{"formula": "ordered Mg0.75Cd0.25Se", "sg": "P-43m", "xc": "DD-r²SCANH with spin-orbit coupling", "calculated band gap Eg [eV]": 3.69}